DFT results

## orthorhombic Nb<sub>4</sub>Ru<sub>4</sub>CN<sub>3</sub> [#25]
DFT (r2SCAN) results
V/N: 12.0 Å3/atom

## tetragonal Ca<sub>3</sub>HfGeO<sub>7</sub> [#107]
MACE-MPA-0 (machine-learned potential) results
V/N: 13.0 Å3/atom

## CaS2C2O6Cl6 [R-3]
LC-ωPBE results
theoretical minimum direct band gap: 12.47 eV

## carbon tetrafluoride phase II
DFT (r2SCAN) results
remark: doubtful: it includes the strain energy of another functional's geometry
E<sub>f</sub>: -2.01 eV/atom

## orthorhombic Mg<sub>2</sub>MoO<sub>5</sub> [#63]
DFT (r2SCAN) results
strong-absorption onset (α = 10 μm⁻¹): 3.112 eV
R(589 nm): 17.95 %
refractive index at 589 nm: 2.470
extinction coefficient at 589 nm: 0.000
refractive index at 193 nm: 1.382
extinction coefficient at 193 nm: 0.597

## montroydite (HgO) [Pnma], +1.5% uniaxial strain along [100]
r2SCAN+D3(BJ) results
directionally averaged hole effective mass (harmonic mean): 1.239 m_e
E<sub>strain</sub>: 0.978 meV atom⁻¹
uniaxial stress (tension positive): 1.369 GPa

## trigonal FeSb<sub>2</sub>O<sub>6</sub> [#163]
DFT (LDA) results
density of states N(E) averaged over approximately E<sub>F</sub> ± 0.4 eV: 0.346 states/eV per atom
spin polarization around the Fermi energy: -83.12 %
maximum atom-resolved spin moment: 3.584 μ_B

## monoclinic Ba<sub>2</sub>Ge<sub>2</sub>AsP<sub>3</sub> [#5], under uniaxial strain of -1.6% in the [001] direction
DFT (r2SCAN) results
V/N: 26.5 Å3/atom